First-principles data

MACE-MPA-0+D3(BJ) (machine-learned potential) predicts that K$_4$NiPdS$_4$ (C2/m) ((001) biaxial strain, ε = -3.6%) has a volume of 21.9 Å³ per atom.
DFT-HSE06 predicts that V4CrMn (P4/mmm) has a density of states within about 0.2 eV of the Fermi level of 0.521 states/eV per atom.
DFT-PBEsol gives RhNi$_6$Ag (P4/mmm) a net moment of 0.55 μB per atom.
revPBE0 predicts that ordered Cd$_{0.25}$Hg$_{0.75}$S (Pmm2) (remark: doubtful: it includes the strain energy of another functional's geometry) has an energy relative to the I-42m order of -0.082 meV/atom.
r2SCAN+rVV10 predicts that Pb$_6$H$_{18}$F$_2$N$_2$Pd (C2/m) has an energy of formation of 0.14 eV per atom.
MACE-MPA-0 (machine-learned potential) predicts that Ti$_2$Nb$_4$Ni$_9$ (C2/m) has an energy of formation of -0.20 eV per atom.
DFT-r2SCAN gives Sc$_2$Zr$_6$SO (Fm$\bar{3}$m) a lattice constant a of 9.438 Å, a density of 5.414 g/cm³ and a mean distance to the nearest neighbour of 2.474 Å.
DFT-r2SCAN gives WCu$_2$Co (R$\bar{3}$m) a density of 11.86 g/cm³, a mean distance to the nearest neighbour of 2.572 Å, a lattice constant a of 2.628 Å, a lattice constant c of 25.97 Å and a mean distance from the Cu site to its 12 nearest neighbours of 2.636 Å.
DFT-r2SCAN gives AlB2-type MnB$_2$ (P6/mmm) (+1.12% shear deformation between [1$\bar{1}$00] and [0001]) a density of states within about 0.4 eV of the Fermi level of 0.144 states/eV per atom, an energy relative to the unstrained cell of 0.393 meV/atom and a shear stress of 1.412 GPa.
PET-MAD-S 1.6 (machine-learned potential) gives ScInSe$_2$ (P$\bar{3}$m1) (lattice fixed to that of ScInTe$_2$) a bulk modulus of 21 GPa.
PET-OMat-S (machine-learned potential) gives fergusonite GdNbO$_4$ (-2% uniaxial strain parallel to [010]) a volume of 13.0 Å³ per atom.
r2SCAN-L gives Ta$_3$Mo$_4$ (R3m) a density of states within about 0.2 eV of the Fermi level of 0.531 states/eV per atom.
MVS gives Hf3PtS4Te4 (P2/m) (+1% biaxial strain in the (100) plane) a density of states within about 0.4 eV of the Fermi level of 0.222 states/eV per atom.
DFT-HSE06 predicts that YGeTaO$_6$ (P4$_2$nm) (lattice fixed to that of ScGeTaO$_6$) has a calculated smallest direct gap of 4.445 eV.
SevenNet-0 (machine-learned potential) gives KHF$_2$ (C2/m) (lattice fixed to that of TlHF$_2$) a shear modulus (Hill average) of 6.62 GPa, a Young's modulus (Hill average) of 16.25 GPa, an elastic constant C11 of 19.13 GPa, an elastic constant C12 of 3.39 GPa, an elastic constant C13 of 4.95 GPa and an elastic constant C33 of 25.67 GPa.
DFT-PBEsol predicts that Pb4SnSe2Te3 (Imm2) has a volume of 31.0 Å³ per atom.
DFT-PBEsol predicts that MnCoPd$_2$Ni$_2$ (P2/m) (+0.75% uniaxial strain parallel to [010]) has a longest distance from Ni to its first shell of neighbours of 2.916 Å and a mean transverse strain of -0.255 %.
DFT-PBEsol predicts that NpMn$_2$ (Fd$\bar{3}$m) (remark: doubtful) has a volume of 13.2 Å³ per atom.
DFT-r2SCAN gives Ti$_7$Bi (I4/mmm) a lattice constant a of 4.076 Å, a lattice constant c of 17.48 Å, a density of 6.221 g/cm³, a mean distance to the nearest neighbour of 2.868 Å, a shortest distance from Bi to its first shell of neighbours of 2.882 Å and a longest distance from Bi to its first shell of neighbours of 3.088 Å.
HISS gives Bi$_3$S$_4$ (R$\bar{3}$m) ((0001) biaxial strain, ε = -1.6%) a density of states within about 0.2 eV of the Fermi level of 0.290 states/eV per atom.
Experimentally, unstrained AlAs (F-43m) has a band gap of 2.16 eV (approximate). HSEsol+SOC predicts that NiAs-type AlAs (P63/mmc) (+2% uniaxial strain along [0001]) has a calculated band gap of 0.00 eV.
DFT-r2SCAN gives ZrNiZnSi$_2$ (I$\bar{4}$m2) a density of 6.293 g/cm³, a mean distance to the nearest neighbour of 2.429 Å, a lattice constant a of 3.732 Å, a lattice constant c of 10.29 Å and a mean distance from the Zn site to its 4 nearest neighbours of 2.351 Å.
DFT-r2SCAN gives HfMoSiC$_3$ (P3m1) a volume of 13.0 Å³ per atom.
PET-OMat-S (machine-learned potential) predicts that Er$_2$SbSe (R$\bar{3}$m) has a volume of 26.2 Å³ per atom.
PET-OMAD-S (machine-learned potential) gives FeSbTe (P2$_1$/c) (+1.5% uniaxial strain parallel to [100]) an energy relative to the unstrained cell of 2.397 meV/atom and a uniaxial stress, positive in tension of 2.648 GPa.
DFT (LDA) gives VSnO$_4$ (I4$_1$md) (magnetic ordering: 90° spiral) a net moment of 0.00 μB per atom.
rVV10 gives C$_8$H$_{18}$N$_2$Te$_4$ (C2/m) (at 1 GPa) a volume of 11.9 Å³ per atom.
DFT-r2SCAN predicts that Ti$_2$CuAl$_2$ (R3m) (+2% strain along the [0001] axis, no transverse cell relaxation) has a density of states within about 0.2 eV of the Fermi level of 0.718 states/eV per atom, an energy relative to the unstrained cell of 4.950 meV/atom and a uniaxial stress, positive in tension of 4.902 GPa.
MACE-MPA-0 (machine-learned potential) predicts that Pt$_3$AuZn$_4$ (P4/mmm) (remark: without LO-TO splitting) has a top optical phonon of 186 cm⁻¹.
DFT-r2SCAN gives SrNbB$_4$ (P6/mmm) a volume of 11.2 Å³ per atom.
PET-OMat-S (machine-learned potential) gives beta-W-type Nb$_3$In (+1.5% strain along the [110] axis, no transverse cell relaxation) an energy relative to the unstrained cell of 1.704 meV/atom and a uniaxial stress, positive in tension of 1.751 GPa.
GW (G₀W₀@r2SCAN) gives ordered Ga$_{0.2}$Al$_{0.8}$N (I$\bar{4}$) (+1% uniaxial strain parallel to [110]) a calculated smallest direct gap of 5.195 eV.